BEEF-vdW run on AgAuIn4 (Amm2) finished: calculated energy gap = 0.00 eV
LDA run on Mg4TaAg5 (P4/mmm) finished: formation enthalpy = -0.12 eV atom⁻¹
TASK run on CoNi2Sn (P4/mmm) finished: net spin moment = 0.53 μB/atom
r²SCAN run on CoAg8 (I4/mmm) finished: net spin moment = 0.22 μB/atom